DD-RSH-CAM, as a correction to r²SCAN predicts that the (101) surface of BaS3 (barium trisulfide) (space group P-421m, tetragonal) (remark: about 1.3 eV more on a face of like energy) has an electron affinity χ calculated with DD-RSH-CAM of 2.36 eV and a DD-RSH-CAM ionization potential of the most stable surface of 5.34 eV.
DD-RSH-CAM, as a correction to r²SCAN predicts that the (110) surface of ZnBeGe2N4 (space group I-4) (remark: from the mean of two faces 0.6 eV apart) has an electron affinity χ calculated with DD-RSH-CAM of 2.72 eV and a DD-RSH-CAM ionization potential of the most stable surface of 7.13 eV.